Simulation summary

C12H9CoO4 (C2/c) by r2SCAN+rVV10 → CBM effective mass 2.40 m_0
triclinic C<sub>20</sub>H<sub>12</sub>ClO<sub>2</sub>PS (P-1) by r2SCAN+rVV10 → CBM effective mass 8.20 m_0
KDyMo$_{2}$O$_{8}$ (Pbcn) by r2SCAN → CBM effective mass 3.80 m_0
triclinic AlAg<sub>2</sub>SbSe<sub>4</sub> (P1) by r2SCAN+rVV10 → CBM effective mass 0.66 m_0
tetragonal NpRbCsO<sub>4</sub> (I4mm) by r2SCAN → CBM effective mass 2.30 m_0
trigonal HgAsO<sub>3</sub> (P-31m) by r2SCAN → CBM effective mass 0.22 m_0
Bi4MnSe7 (Cm) by r2SCAN+rVV10 → CBM effective mass 0.23 m_0
monoclinic GaVO<sub>4</sub> (gallium vanadate) (C2/m) by r2SCAN → CBM effective mass 2.70 m_0
monoclinic Er<sub>5</sub>CsS<sub>8</sub> (C2/m) by r2SCAN+rVV10 → CBM effective mass 0.60 m_0
LaInS2 (P63/mmc) by r2SCAN+rVV10 → CBM effective mass 0.80 m_0
triclinic NH<sub>4</sub>B<sub>6</sub>PO<sub>10</sub>(OH)<sub>4</sub>·H<sub>2</sub>O (P-1) by r2SCAN+rVV10 → CBM effective mass 0.60 m_0
AgIr(SO4)2 (C2/m) by r2SCAN → CBM effective mass 1.90 m_0
Ag2Bi2SeS3 (Imm2) by r2SCAN → CBM effective mass 0.15 m_0
monoclinic P<sub>2</sub>Te<sub>3</sub>O<sub>11</sub> (P2<sub>1</sub>/c) by r2SCAN → CBM effective mass 2.20 m_0
triclinic MnCa<sub>4</sub>N<sub>4</sub> (P-1) by r2SCAN → CBM effective mass 3.30 m_0
monoclinic BaFeAs<sub>2</sub>O<sub>8</sub> (C2/m) by r2SCAN+U → CBM effective mass 15.00 m_0
ThCr2Si2-type Zn<sub>2</sub>BaP<sub>2</sub> by r2SCAN → CBM effective mass 0.29 m_0
monoclinic NaIBr (C2/m) by r2SCAN+rVV10 → CBM effective mass 0.92 m_0
monoclinic PuAg<sub>2</sub>K<sub>2</sub>Te<sub>4</sub> (C2/m) by r2SCAN+rVV10 → CBM effective mass 4.40 m_0
monoclinic C<sub>13</sub>H<sub>12</sub>Cl<sub>2</sub>O<sub>5</sub> (P2<sub>1</sub>) by r2SCAN+rVV10 → CBM effective mass 4.80 m_0
triclinic ScSeS (P-1) by r2SCAN → CBM effective mass 0.52 m_0
LuP5O14 (C2/c) by r2SCAN → CBM effective mass 0.54 m_0
CaYAgSe3 (C2/m) by r2SCAN → CBM effective mass 0.42 m_0
orthorhombic YKCs<sub>2</sub>As<sub>2</sub> (Ibam) by r2SCAN+rVV10 → CBM effective mass 0.40 m_0